Relaxed structures from a DFT study of Ir(Me-amd)(CO)2 adsorbed on Ir(111) precovered with 6.2 CH3 per nm²

They can include metastable forms and reference structures, such as a clean host or a free molecule. Learned potentials proposed many of the starting structures, and made any amorphous part.

A slab (C16H39Ir151N2O2), relaxed in rev-vdW-DF2 with the first 100 atoms held:
210
Lattice="13.643 0 0 -6.8215 11.8152 0 0 0 30" pbc="T T F"
Ir 1.364 0.788 6
Ir 4.093 0.788 6
Ir 6.821 0.788 6
Ir 9.55 0.788 6
Ir 12.279 0.788 6
Ir 0 3.151 6
Ir 2.729 3.151 6
Ir 5.457 3.151 6
Ir 8.186 3.151 6
Ir 10.914 3.151 6
Ir -1.364 5.514 6
Ir 1.364 5.514 6
Ir 4.093 5.514 6
Ir 6.822 5.514 6
Ir 9.55 5.514 6
Ir -2.729 7.877 6
Ir 0 7.877 6
Ir 2.729 7.877 6
Ir 5.457 7.877 6
Ir 8.186 7.877 6
Ir -4.093 10.24 6
Ir -1.364 10.24 6
Ir 1.364 10.24 6
Ir 4.093 10.24 6
Ir 6.822 10.24 6
Ir 0 0 8.228
Ir 2.729 0 8.228
Ir 5.457 0 8.228
Ir 8.186 0 8.228
Ir 10.914 0 8.228
Ir -1.364 2.363 8.228
Ir 1.364 2.363 8.228
Ir 4.093 2.363 8.228
Ir 6.822 2.363 8.228
Ir 9.55 2.363 8.228
Ir -2.729 4.726 8.228
Ir 0 4.726 8.228
Ir 2.729 4.726 8.228
Ir 5.457 4.726 8.228
Ir 8.186 4.726 8.228
Ir -4.093 7.089 8.228
Ir -1.364 7.089 8.228
Ir 1.364 7.089 8.228
Ir 4.093 7.089 8.228
Ir 6.821 7.089 8.228
Ir -5.457 9.452 8.228
Ir -2.729 9.452 8.228
Ir 0 9.452 8.228
Ir 2.729 9.452 8.228
Ir 5.457 9.452 8.228
Ir 0 1.575 10.456
Ir 2.729 1.575 10.456
Ir 5.457 1.575 10.456
Ir 8.186 1.575 10.456
Ir 10.914 1.575 10.456
Ir -1.364 3.938 10.456
Ir 1.364 3.938 10.456
Ir 4.093 3.938 10.456
Ir 6.822 3.938 10.456
Ir 9.55 3.938 10.456
Ir -2.729 6.301 10.456
Ir 0 6.301 10.456
Ir 2.729 6.301 10.456
Ir 5.457 6.301 10.456
Ir 8.186 6.301 10.456
Ir -4.093 8.665 10.456
Ir -1.364 8.665 10.456
Ir 1.364 8.665 10.456
Ir 4.093 8.665 10.456
Ir 6.821 8.665 10.456
Ir -5.457 11.027 10.456
Ir -2.729 11.027 10.456
Ir 0 11.027 10.456
Ir 2.729 11.027 10.456
Ir 5.457 11.027 10.456
Ir 1.364 0.788 12.684
Ir 4.093 0.788 12.684
Ir 6.821 0.788 12.684
Ir 9.55 0.788 12.684
Ir 12.279 0.788 12.684
Ir 0 3.151 12.684
Ir 2.729 3.151 12.684
Ir 5.457 3.151 12.684
Ir 8.186 3.151 12.684
Ir 10.914 3.151 12.684
Ir -1.364 5.514 12.684
Ir 1.364 5.514 12.684
Ir 4.093 5.514 12.684
Ir 6.822 5.514 12.684
Ir 9.55 5.514 12.684
Ir -2.729 7.877 12.684
Ir 0 7.877 12.684
Ir 2.729 7.877 12.684
Ir 5.457 7.877 12.684
Ir 8.186 7.877 12.684
Ir -4.093 10.24 12.684
Ir -1.364 10.24 12.684
Ir 1.364 10.24 12.684
Ir 4.093 10.24 12.684
Ir 6.822 10.24 12.684
Ir 5.458 0.005 14.896
Ir 10.931 0.006 14.92
Ir 13.631 0.002 14.906
Ir -1.368 2.37 14.936
Ir 1.374 2.372 14.927
Ir 4.105 2.358 14.918
Ir 6.805 2.373 14.922
Ir 9.566 2.358 14.882
Ir -2.701 4.733 14.917
Ir 2.723 4.722 14.899
Ir 5.464 4.739 14.925
Ir 8.18 4.721 14.882
Ir -1.367 7.064 14.915
Ir 1.353 7.079 14.896
Ir 4.103 7.106 14.923
Ir 6.798 7.099 14.93
Ir 9.545 7.077 14.913
Ir 8.163 9.445 14.903
Ir -2.73 9.46 14.889
Ir -0.002 9.461 14.873
Ir 2.746 9.453 14.901
Ir -4.083 11.813 14.923
Ir 1.356 11.813 14.882
Ir -0.001 4.728 14.958
Ir 5.457 9.452 14.96
Ir 8.193 1.578 17.02
Ir 9.573 3.924 17.013
Ir 2.716 6.319 17.03
Ir 8.193 6.293 17.045
Ir -4.096 8.677 17.031
Ir -1.366 8.656 17.02
Ir 1.348 8.697 17.025
Ir 2.69 11.035 17.037
Ir 0.028 1.582 17.057
Ir 2.726 1.566 17.123
Ir 4.104 3.918 17.051
Ir -5.445 11.034 17.056
Ir 5.501 1.605 17.195
Ir 10.864 1.564 17.194
Ir -1.373 3.933 17.195
Ir 1.399 3.94 17.177
Ir 6.864 3.972 17.176
Ir -2.755 6.319 17.198
Ir 5.39 6.301 17.183
Ir 0.023 6.359 17.199
Ir 6.851 8.649 17.198
Ir 4.044 8.701 17.197
Ir -2.731 10.983 17.157
Ir -0.012 11.025 17.198
Ir 5.491 11.06 17.178
C 7.614 4.667 19.044
H 8.028 5.714 19.082
C -0.758 11.393 19.143
N 5.795 1.048 19.223
C 4.867 6.058 19.232
C 0.398 6.839 19.242
N -2.182 10.922 19.181
C 5.916 11.366 19.227
C 10.379 1.416 19.263
C -1.458 3.818 19.299
C 1.605 3.923 19.275
C -3.078 6.472 19.29
C 7.202 8.507 19.288
C 3.598 8.958 19.259
H 8.424 4.035 19.444
H 0.276 7.912 19.446
H 9.905 0.452 19.504
H 12.959 0.604 19.453
H 4.879 4.997 19.518
H 3.864 6.443 19.464
H 1.416 6.555 19.543
H -3.829 7.235 19.535
H -1.861 8.856 19.508
H 3.305 9.992 19.495
H 6.786 10.786 19.533
H 7.732 1.804 19.607
H 9.696 2.22 19.567
H 1.506 2.892 19.632
H 11.15 3.698 19.629
H 2.588 4.314 19.558
H 7.5 7.499 19.6
H 2.775 8.301 19.573
H 7.995 9.201 19.599
H -0.862 2.97 19.659
H 0.834 4.541 19.729
H -1.067 4.742 19.726
H 10.223 5.51 19.687
Ir 3.825 0.904 19.833
H 11.303 1.507 19.839
H 6.776 4.705 19.751
H 5.598 6.615 19.834
H -2.136 6.743 19.779
H 4.496 8.706 19.837
H 6.279 8.779 19.811
H -3.508 9.449 19.843
H 5.041 11.053 19.811
H -0.315 6.292 19.873
C -2.443 9.696 19.932
C 6.721 1.821 20.047
H 6.37 2.853 20.084
H 0.239 9.763 20.142
C 0.124 10.847 20.248
H 1.126 11.288 20.183
C 2.243 0.346 20.655
C 3.759 2.496 20.798
H -2.188 9.824 20.996
H 6.757 1.42 21.071
H -0.295 11.06 21.249
O -5.444 11.78 21.325
O 3.886 3.375 21.544

A slab (C16H39Ir151N2O2), relaxed in rev-vdW-DF2 with the first 100 atoms held:
210
Lattice="13.643 0 0 -6.8215 11.8152 0 0 0 30" pbc="T T F"
Ir 1.364 0.788 6
Ir 4.093 0.788 6
Ir 6.821 0.788 6
Ir 9.55 0.788 6
Ir 12.279 0.788 6
Ir 0 3.151 6
Ir 2.729 3.151 6
Ir 5.457 3.151 6
Ir 8.186 3.151 6
Ir 10.914 3.151 6
Ir -1.364 5.514 6
Ir 1.364 5.514 6
Ir 4.093 5.514 6
Ir 6.822 5.514 6
Ir 9.55 5.514 6
Ir -2.729 7.877 6
Ir 0 7.877 6
Ir 2.729 7.877 6
Ir 5.457 7.877 6
Ir 8.186 7.877 6
Ir -4.093 10.24 6
Ir -1.364 10.24 6
Ir 1.364 10.24 6
Ir 4.093 10.24 6
Ir 6.822 10.24 6
Ir 0 0 8.228
Ir 2.729 0 8.228
Ir 5.457 0 8.228
Ir 8.186 0 8.228
Ir 10.914 0 8.228
Ir -1.364 2.363 8.228
Ir 1.364 2.363 8.228
Ir 4.093 2.363 8.228
Ir 6.822 2.363 8.228
Ir 9.55 2.363 8.228
Ir -2.729 4.726 8.228
Ir 0 4.726 8.228
Ir 2.729 4.726 8.228
Ir 5.457 4.726 8.228
Ir 8.186 4.726 8.228
Ir -4.093 7.089 8.228
Ir -1.364 7.089 8.228
Ir 1.364 7.089 8.228
Ir 4.093 7.089 8.228
Ir 6.821 7.089 8.228
Ir -5.457 9.452 8.228
Ir -2.729 9.452 8.228
Ir 0 9.452 8.228
Ir 2.729 9.452 8.228
Ir 5.457 9.452 8.228
Ir 0 1.575 10.456
Ir 2.729 1.575 10.456
Ir 5.457 1.575 10.456
Ir 8.186 1.575 10.456
Ir 10.914 1.575 10.456
Ir -1.364 3.938 10.456
Ir 1.364 3.938 10.456
Ir 4.093 3.938 10.456
Ir 6.822 3.938 10.456
Ir 9.55 3.938 10.456
Ir -2.729 6.301 10.456
Ir 0 6.301 10.456
Ir 2.729 6.301 10.456
Ir 5.457 6.301 10.456
Ir 8.186 6.301 10.456
Ir -4.093 8.665 10.456
Ir -1.364 8.665 10.456
Ir 1.364 8.665 10.456
Ir 4.093 8.665 10.456
Ir 6.821 8.665 10.456
Ir -5.457 11.027 10.456
Ir -2.729 11.027 10.456
Ir 0 11.027 10.456
Ir 2.729 11.027 10.456
Ir 5.457 11.027 10.456
Ir 1.364 0.788 12.684
Ir 4.093 0.788 12.684
Ir 6.821 0.788 12.684
Ir 9.55 0.788 12.684
Ir 12.279 0.788 12.684
Ir 0 3.151 12.684
Ir 2.729 3.151 12.684
Ir 5.457 3.151 12.684
Ir 8.186 3.151 12.684
Ir 10.914 3.151 12.684
Ir -1.364 5.514 12.684
Ir 1.364 5.514 12.684
Ir 4.093 5.514 12.684
Ir 6.822 5.514 12.684
Ir 9.55 5.514 12.684
Ir -2.729 7.877 12.684
Ir 0 7.877 12.684
Ir 2.729 7.877 12.684
Ir 5.457 7.877 12.684
Ir 8.186 7.877 12.684
Ir -4.093 10.24 12.684
Ir -1.364 10.24 12.684
Ir 1.364 10.24 12.684
Ir 4.093 10.24 12.684
Ir 6.822 10.24 12.684
Ir 13.628 0.004 14.905
Ir 6.814 2.348 14.886
Ir 1.369 2.371 14.914
Ir 4.095 2.354 14.909
Ir 9.566 2.369 14.919
Ir 12.258 2.365 14.932
Ir -0.01 4.705 14.92
Ir 2.718 4.728 14.896
Ir 5.451 4.74 14.891
Ir 8.206 4.72 14.882
Ir -4.075 7.088 14.909
Ir -1.374 7.077 14.894
Ir 1.363 7.099 14.901
Ir 4.106 7.102 14.921
Ir 6.81 7.089 14.898
Ir 2.725 9.439 14.931
Ir -5.456 9.452 14.886
Ir -2.733 9.459 14.918
Ir 0.003 9.461 14.921
Ir -4.077 11.813 14.917
Ir -1.362 11.806 14.901
Ir 1.365 11.797 14.888
Ir 4.098 11.813 14.936
Ir 10.917 4.719 14.957
Ir 5.452 9.456 14.961
Ir 8.178 1.567 17.027
Ir 4.101 3.938 17.043
Ir 6.809 3.932 17.013
Ir -0.009 6.293 17.029
Ir 2.743 6.306 17.035
Ir 8.172 6.264 17.009
Ir -1.381 8.657 17.037
Ir -5.444 11.075 17.04
Ir 0.021 1.587 17.053
Ir 2.717 1.588 17.111
Ir 5.478 1.604 17.135
Ir -4.146 8.659 17.145
Ir 6.819 8.669 17.078
Ir 2.691 11.005 17.061
Ir 10.86 1.548 17.191
Ir -1.356 3.905 17.197
Ir 1.399 3.968 17.177
Ir 9.498 3.96 17.185
Ir -2.702 6.326 17.196
Ir 5.467 6.261 17.206
Ir 1.331 8.627 17.201
Ir 4.09 8.666 17.192
Ir -2.739 10.986 17.19
Ir -0.008 11.053 17.246
Ir 5.492 11.057 17.186
H 7.179 8.508 18.943
C 8.343 8.591 18.942
N 5.697 1.195 19.173
C 10.405 1.265 19.25
C 1.693 4.381 19.231
C 8.983 4.37 19.209
N -2.163 11.009 19.227
C 5.931 11.233 19.247
C -0.771 11.555 19.175
C -1.204 3.65 19.29
C 5.607 5.999 19.305
C -2.438 6.508 19.294
C 1.178 8.19 19.269
C 4.137 8.722 19.302
H 10.02 0.251 19.45
H 8.84 5.444 19.407
H 13.131 0.419 19.497
H -0.574 2.785 19.545
H 8.061 3.869 19.504
H 2.731 4.66 19.454
H -1.408 6.793 19.55
H 1.673 7.24 19.516
H 8.598 7.694 19.528
H -5.16 9.507 19.532
H 7.604 1.984 19.586
H 9.655 1.987 19.588
H 1.042 5.199 19.565
H 6.257 5.155 19.567
H 0.135 8.122 19.6
H -1.711 8.986 19.604
H 6.684 10.507 19.57
H 11.446 3.483 19.71
H -0.764 4.546 19.731
H 4.609 5.812 19.727
H -3.118 7.266 19.696
H 3.687 7.81 19.705
H 5.167 8.802 19.665
H 3.575 9.595 19.657
Ir 3.734 0.968 19.8
H 11.329 1.403 19.82
H 6.22 3.104 19.809
H 1.441 3.465 19.78
H -2.647 5.551 19.767
H 6.022 6.903 19.77
H 1.688 8.992 19.811
H 5.009 11.054 19.808
C 6.567 2.073 19.949
H 9.798 4.014 19.854
H -3.36 9.492 20.031
C -2.316 9.803 20.034
H 1.099 11.623 20.244
C 0.105 11.17 20.348
H 0.235 10.089 20.396
C 2.184 0.368 20.651
C 3.617 2.577 20.731
H 6.53 1.828 21.022
H -2.003 9.988 21.073
H -0.341 11.506 21.302
O -5.477 11.784 21.344
O 3.735 3.464 21.47

A slab (C16H39Ir151N2O2), relaxed in rev-vdW-DF2 with the first 100 atoms held:
210
Lattice="13.643 0 0 -6.8215 11.8152 0 0 0 30" pbc="T T F"
Ir 1.364 0.788 6
Ir 4.093 0.788 6
Ir 6.821 0.788 6
Ir 9.55 0.788 6
Ir 12.279 0.788 6
Ir 0 3.151 6
Ir 2.729 3.151 6
Ir 5.457 3.151 6
Ir 8.186 3.151 6
Ir 10.914 3.151 6
Ir -1.364 5.514 6
Ir 1.364 5.514 6
Ir 4.093 5.514 6
Ir 6.822 5.514 6
Ir 9.55 5.514 6
Ir -2.729 7.877 6
Ir 0 7.877 6
Ir 2.729 7.877 6
Ir 5.457 7.877 6
Ir 8.186 7.877 6
Ir -4.093 10.24 6
Ir -1.364 10.24 6
Ir 1.364 10.24 6
Ir 4.093 10.24 6
Ir 6.822 10.24 6
Ir 0 0 8.228
Ir 2.729 0 8.228
Ir 5.457 0 8.228
Ir 8.186 0 8.228
Ir 10.914 0 8.228
Ir -1.364 2.363 8.228
Ir 1.364 2.363 8.228
Ir 4.093 2.363 8.228
Ir 6.822 2.363 8.228
Ir 9.55 2.363 8.228
Ir -2.729 4.726 8.228
Ir 0 4.726 8.228
Ir 2.729 4.726 8.228
Ir 5.457 4.726 8.228
Ir 8.186 4.726 8.228
Ir -4.093 7.089 8.228
Ir -1.364 7.089 8.228
Ir 1.364 7.089 8.228
Ir 4.093 7.089 8.228
Ir 6.821 7.089 8.228
Ir -5.457 9.452 8.228
Ir -2.729 9.452 8.228
Ir 0 9.452 8.228
Ir 2.729 9.452 8.228
Ir 5.457 9.452 8.228
Ir 0 1.575 10.456
Ir 2.729 1.575 10.456
Ir 5.457 1.575 10.456
Ir 8.186 1.575 10.456
Ir 10.914 1.575 10.456
Ir -1.364 3.938 10.456
Ir 1.364 3.938 10.456
Ir 4.093 3.938 10.456
Ir 6.822 3.938 10.456
Ir 9.55 3.938 10.456
Ir -2.729 6.301 10.456
Ir 0 6.301 10.456
Ir 2.729 6.301 10.456
Ir 5.457 6.301 10.456
Ir 8.186 6.301 10.456
Ir -4.093 8.665 10.456
Ir -1.364 8.665 10.456
Ir 1.364 8.665 10.456
Ir 4.093 8.665 10.456
Ir 6.821 8.665 10.456
Ir -5.457 11.027 10.456
Ir -2.729 11.027 10.456
Ir 0 11.027 10.456
Ir 2.729 11.027 10.456
Ir 5.457 11.027 10.456
Ir 1.364 0.788 12.684
Ir 4.093 0.788 12.684
Ir 6.821 0.788 12.684
Ir 9.55 0.788 12.684
Ir 12.279 0.788 12.684
Ir 0 3.151 12.684
Ir 2.729 3.151 12.684
Ir 5.457 3.151 12.684
Ir 8.186 3.151 12.684
Ir 10.914 3.151 12.684
Ir -1.364 5.514 12.684
Ir 1.364 5.514 12.684
Ir 4.093 5.514 12.684
Ir 6.822 5.514 12.684
Ir 9.55 5.514 12.684
Ir -2.729 7.877 12.684
Ir 0 7.877 12.684
Ir 2.729 7.877 12.684
Ir 5.457 7.877 12.684
Ir 8.186 7.877 12.684
Ir -4.093 10.24 12.684
Ir -1.364 10.24 12.684
Ir 1.364 10.24 12.684
Ir 4.093 10.24 12.684
Ir 6.822 10.24 12.684
Ir 2.738 0.017 14.918
Ir 10.923 0.005 14.927
Ir 13.631 0.013 14.899
Ir 1.367 2.369 14.914
Ir 4.081 2.352 14.901
Ir 6.816 2.372 14.907
Ir 9.559 2.367 14.899
Ir 12.262 2.374 14.921
Ir -2.723 4.734 14.916
Ir -0.006 4.71 14.904
Ir 2.73 4.72 14.889
Ir 5.474 4.72 14.904
Ir 8.173 4.731 14.938
Ir -1.366 7.087 14.874
Ir 1.374 7.103 14.897
Ir 4.087 7.096 14.94
Ir 6.821 7.079 14.909
Ir 9.542 7.073 14.926
Ir 2.727 9.442 14.919
Ir -5.462 9.458 14.862
Ir -2.722 9.47 14.9
Ir 0.001 9.462 14.948
Ir 5.441 9.465 14.927
Ir -1.37 11.797 14.929
Ir 1.361 11.803 14.902
Ir -0.005 1.603 17.042
Ir 8.198 1.567 17.027
Ir -0.017 6.317 16.999
Ir -4.147 8.708 17.03
Ir 6.842 8.679 17.047
Ir -5.46 11.02 17.031
Ir 5.418 1.56 17.052
Ir 4.111 3.91 17.065
Ir 1.373 3.978 17.115
Ir 9.57 3.953 17.051
Ir -2.703 6.34 17.14
Ir 2.773 6.286 17.08
Ir 5.47 6.295 17.079
Ir -1.355 8.666 17.07
Ir 2.737 11.014 17.05
Ir 2.692 1.592 17.203
Ir 10.877 1.573 17.202
Ir -1.374 3.946 17.203
Ir 8.202 6.354 17.237
Ir 1.36 8.652 17.208
Ir 4.113 8.666 17.174
Ir -2.756 11.026 17.214
Ir 0.025 11.058 17.187
Ir 5.503 11.058 17.206
Ir 6.814 3.861 17.338
C 1.717 5.065 18.908
C -2.166 7.34 18.936
H -1.547 8.325 18.938
H 2.567 5.844 18.986
C 6.978 3.389 19.207
C 10.476 1.425 19.282
C 2.369 1.651 19.301
C -1.295 3.939 19.318
H 0.842 5.579 19.329
C 1.262 8.488 19.317
C 4.292 8.584 19.267
C -2.865 10.864 19.32
C 5.957 11.205 19.279
C 0.164 11.384 19.275
N 8.078 6.195 19.387
H 10.076 0.432 19.538
H 13.184 0.378 19.543
H 9.332 4.5 19.469
Ir 6.153 5.269 19.549
H -3.057 7.666 19.481
H 5.343 8.702 19.542
H 6.438 0.472 19.568
H 1.992 0.681 19.642
H 9.74 2.174 19.603
H 1.635 2.415 19.584
H 2.08 4.3 19.606
H -1.527 6.689 19.551
H 3.932 7.611 19.628
H 6.702 10.445 19.559
H -3.91 10.763 19.636
H 1.21 11.509 19.589
H -0.634 3.131 19.666
H 11.349 3.784 19.737
H -0.899 4.889 19.699
H 1.831 7.624 19.674
H 0.229 8.388 19.675
H -4.856 8.89 19.69
H 3.705 9.387 19.728
H -2.3 10 19.689
H 11.42 1.575 19.816
H 3.325 1.868 19.795
H 1.688 9.394 19.758
H -0.267 10.514 19.781
H 5.03 11.037 19.84
H -2.448 11.773 19.768
O 7.314 2.634 20.062
C 9.098 5.376 20.096
C 4.629 4.551 20.296
H 10.029 5.934 20.251
C 7.654 7.225 20.297
C 8.452 8.421 20.634
N 6.511 6.847 20.795
O 3.826 4.123 21.025
H 8.703 5.029 21.067
H -4.291 8.148 21.212
H 7.879 9.154 21.214
H 4.711 7.371 21.715
C 5.788 7.474 21.887
H 6.032 8.541 21.981
H 6.047 6.958 22.824

A slab (C16H39Ir151N2O2), relaxed in rev-vdW-DF2 with the first 100 atoms held:
210
Lattice="13.643 0 0 -6.8215 11.8152 0 0 0 30" pbc="T T F"
Ir 1.364 0.788 6
Ir 4.093 0.788 6
Ir 6.821 0.788 6
Ir 9.55 0.788 6
Ir 12.279 0.788 6
Ir 0 3.151 6
Ir 2.729 3.151 6
Ir 5.457 3.151 6
Ir 8.186 3.151 6
Ir 10.914 3.151 6
Ir -1.364 5.514 6
Ir 1.364 5.514 6
Ir 4.093 5.514 6
Ir 6.822 5.514 6
Ir 9.55 5.514 6
Ir -2.729 7.877 6
Ir 0 7.877 6
Ir 2.729 7.877 6
Ir 5.457 7.877 6
Ir 8.186 7.877 6
Ir -4.093 10.24 6
Ir -1.364 10.24 6
Ir 1.364 10.24 6
Ir 4.093 10.24 6
Ir 6.822 10.24 6
Ir 0 0 8.228
Ir 2.729 0 8.228
Ir 5.457 0 8.228
Ir 8.186 0 8.228
Ir 10.914 0 8.228
Ir -1.364 2.363 8.228
Ir 1.364 2.363 8.228
Ir 4.093 2.363 8.228
Ir 6.822 2.363 8.228
Ir 9.55 2.363 8.228
Ir -2.729 4.726 8.228
Ir 0 4.726 8.228
Ir 2.729 4.726 8.228
Ir 5.457 4.726 8.228
Ir 8.186 4.726 8.228
Ir -4.093 7.089 8.228
Ir -1.364 7.089 8.228
Ir 1.364 7.089 8.228
Ir 4.093 7.089 8.228
Ir 6.821 7.089 8.228
Ir -5.457 9.452 8.228
Ir -2.729 9.452 8.228
Ir 0 9.452 8.228
Ir 2.729 9.452 8.228
Ir 5.457 9.452 8.228
Ir 0 1.575 10.456
Ir 2.729 1.575 10.456
Ir 5.457 1.575 10.456
Ir 8.186 1.575 10.456
Ir 10.914 1.575 10.456
Ir -1.364 3.938 10.456
Ir 1.364 3.938 10.456
Ir 4.093 3.938 10.456
Ir 6.822 3.938 10.456
Ir 9.55 3.938 10.456
Ir -2.729 6.301 10.456
Ir 0 6.301 10.456
Ir 2.729 6.301 10.456
Ir 5.457 6.301 10.456
Ir 8.186 6.301 10.456
Ir -4.093 8.665 10.456
Ir -1.364 8.665 10.456
Ir 1.364 8.665 10.456
Ir 4.093 8.665 10.456
Ir 6.821 8.665 10.456
Ir -5.457 11.027 10.456
Ir -2.729 11.027 10.456
Ir 0 11.027 10.456
Ir 2.729 11.027 10.456
Ir 5.457 11.027 10.456
Ir 1.364 0.788 12.684
Ir 4.093 0.788 12.684
Ir 6.821 0.788 12.684
Ir 9.55 0.788 12.684
Ir 12.279 0.788 12.684
Ir 0 3.151 12.684
Ir 2.729 3.151 12.684
Ir 5.457 3.151 12.684
Ir 8.186 3.151 12.684
Ir 10.914 3.151 12.684
Ir -1.364 5.514 12.684
Ir 1.364 5.514 12.684
Ir 4.093 5.514 12.684
Ir 6.822 5.514 12.684
Ir 9.55 5.514 12.684
Ir -2.729 7.877 12.684
Ir 0 7.877 12.684
Ir 2.729 7.877 12.684
Ir 5.457 7.877 12.684
Ir 8.186 7.877 12.684
Ir -4.093 10.24 12.684
Ir -1.364 10.24 12.684
Ir 1.364 10.24 12.684
Ir 4.093 10.24 12.684
Ir 6.822 10.24 12.684
Ir 10.934 0.003 14.922
Ir 1.369 2.37 14.929
Ir 4.095 2.353 14.908
Ir 6.804 2.358 14.894
Ir 9.57 2.366 14.894
Ir 12.273 2.37 14.935
Ir -2.706 4.737 14.919
Ir 2.717 4.725 14.891
Ir 5.451 4.749 14.895
Ir 8.189 4.741 14.889
Ir -1.365 7.068 14.919
Ir 1.354 7.081 14.896
Ir 4.109 7.108 14.927
Ir 9.544 7.071 14.926
Ir 8.169 9.434 14.908
Ir -2.733 9.454 14.9
Ir -0.001 9.461 14.874
Ir 2.752 9.451 14.904
Ir -4.084 11.807 14.924
Ir -1.364 11.812 14.889
Ir 1.362 11.806 14.874
Ir 6.811 11.813 14.905
Ir -0.005 4.729 14.957
Ir 6.813 7.091 14.955
Ir 5.462 9.447 14.965
Ir 8.19 1.583 17.015
Ir 4.094 3.924 17.038
Ir 6.805 3.922 17.023
Ir 9.547 3.918 17.03
Ir 2.725 6.314 17.03
Ir -4.101 8.664 17.046
Ir -1.354 8.666 17.025
Ir 1.353 8.704 17.028
Ir 2.695 11.031 17.038
Ir 0.027 1.582 17.056
Ir 2.726 1.564 17.119
Ir -5.438 11.033 17.055
Ir 5.487 1.597 17.163
Ir 10.861 1.562 17.198
Ir -1.379 3.929 17.191
Ir 1.391 3.941 17.171
Ir 8.178 6.226 17.177
Ir -2.725 6.333 17.186
Ir 5.41 6.281 17.19
Ir 0.038 6.359 17.199
Ir 6.856 8.649 17.2
Ir 4.05 8.693 17.201
Ir -2.727 10.981 17.166
Ir -0.007 11.04 17.207
Ir 5.494 11.061 17.175
C 8.167 5.372 19.142
C -0.737 11.479 19.147
N 5.812 1.136 19.2
C 0.515 6.813 19.229
N -2.162 11.008 19.193
C 5.993 11.453 19.195
C 10.39 1.407 19.269
C -1.462 3.822 19.295
C 1.603 3.899 19.266
H 8.929 4.582 19.299
C 5.008 6.01 19.261
C -2.814 6.626 19.28
C 7.18 8.63 19.296
C 3.647 8.911 19.275
H 12.973 0.708 19.403
H 7.197 4.944 19.416
H 9.929 0.438 19.512
H 7.77 1.884 19.509
H 2.585 4.297 19.546
H 3.974 6.278 19.519
H 1.552 6.55 19.482
H -3.595 7.352 19.54
H 0.375 7.881 19.459
H 3.423 9.954 19.539
H 6.913 10.942 19.481
H 9.7 2.205 19.574
H 1.517 2.865 19.613
H 11.145 3.718 19.632
H 5.161 4.965 19.563
H 2.789 8.297 19.581
H -1.804 8.966 19.569
H 8.037 9.262 19.574
H -0.878 2.967 19.658
H 0.83 4.505 19.733
H -1.053 4.741 19.716
H -1.858 6.994 19.656
H 7.372 7.62 19.658
H 11.312 1.51 19.847
H -3.042 5.673 19.762
H 8.407 6.184 19.841
H 5.688 6.657 19.829
H 4.533 8.581 19.83
H 6.286 9.025 19.787
H 5.162 11.092 19.819
Ir 3.86 0.992 19.858
C 6.76 1.96 19.949
H 6.438 3.007 19.887
H -0.151 6.232 19.881
H -3.467 9.531 19.886
C -2.406 9.798 19.973
H 0.269 9.877 20.19
H 1.15 11.408 20.182
C 0.15 10.965 20.264
C 2.285 0.436 20.694
C 3.798 2.587 20.82
H 6.795 1.656 21.007
H -2.158 9.954 21.035
H -0.267 11.21 21.258
O 1.417 0.059 21.362
O 3.922 3.466 21.567
